LiGaSi2O6 clinopyroxene (C2/c, monoclinic), conduction electrons
functional: HSE06+SOC
thermopower at 600 K for a doping level of 1e+18 cm⁻³: -480 μV K⁻¹
thermopower at 600 K for a doping level of 1e+19 cm⁻³: -286 μV K⁻¹
thermopower at 600 K for a doping level of 1e+20 cm⁻³: -115 μV K⁻¹

SrSbF5 (Pbcm, orthorhombic), conduction electrons
functional: r²SCAN+SOC
thermopower at 900 K for a doping level of 1e+18 cm⁻³: -680 μV K⁻¹
thermopower at 900 K for a doping level of 1e+19 cm⁻³: -482 μV K⁻¹
thermopower at 900 K for a doping level of 1e+20 cm⁻³: -289 μV K⁻¹
thermopower at 900 K for a doping level of 1e+21 cm⁻³: -116 μV K⁻¹

KLi6IrO6 (R-3m, rhombohedral)
functional: DFT-r2SCAN
cV(298 K): 0.683 kJ/(kg K)

La3CoInS7 (P63), at 300 K
functional: DFT-r2SCAN
a-axis lattice thermal conductivity of a single 100 nm grain: 0.71 W/m·K
intragrain lattice thermal conductivity along b for a grain size of 100 nm: 0.71 W/m·K
single-grain lattice thermal conductivity κl (c axis, 100 nm grain): 1.1 W/m·K